With rev-vdW-DF2, we obtain for cubic RbGeBr$_{3}$ a volumetric mass density of 3.99 g/cm^3 and an E$_{compound}$ − E$_{competing}$ phases of 25 meV atom⁻¹.

Experiment gives NaMnO2 (Pmmn) a density of 4.2 g/cm³ (β). With PBE+U, we obtain for beta-NaMnO$_{2}$ a volumetric mass density of 4.02 g/cm^3.

With DFT-r2SCAN, we obtain for tetragonal Hf-Ta-Co compound Hf$_{6}$Ta$_{4}$Co$_{7}$ (#139) a volumetric mass density of 13.35 g/cm^3, an E$_{compound}$ − E$_{competing}$ phases of 17 meV atom⁻¹, a cohesive energy (E$_{coh}$) of 6.37 eV per atom and an electronic density of states at the Fermi level N(E$_{F}$) of 0.45 per eV per atom.

Calculations on monoclinic Tl$_{7}$Fe$_{2}$F$_{11}$ (thallium iron fluoride) (#12) with r2SCAN+U yield a volumetric mass density of 7.99 g/cm^3 and an E$_{compound}$ − E$_{competing}$ phases of 11 meV atom⁻¹.